First-principles data

Within r²SCAN, the (110) surface of TiSi₁₅C₁₆ (I4̄3m, No. 217) is found to have an E_surf of 2.92 J/m².